Crystal	Symmetry	Case	Theory	Computed band gap [eV]	expt.
Pd (palladium)	Fm-3m, cubic	(111) facet, thickness t = 17.9 Å	DFT (PBEsol)	0.00	bulk Pd (Fm-3m): band gap = 0 eV (a metal, no gap)
ordered LaSc4Al0.5In0.5N6	C2/m, monoclinic	-	HSE06 hybrid DFT	1.58	-